Computed values

According to r²SCAN+U, ferric phosphate (space group #82) (element: Li) has an avg. E_bind per interstitial Li atom of 3.22 eV, an average lithium insertion voltage of 3.22 V, a ΔV/V0 on Li insertion of -14.3 %, a number of Li atoms inserted per formula unit of 1 and an E_hull of the Li-filled phase (that phase excluded from the hull) of 44 meV/atom.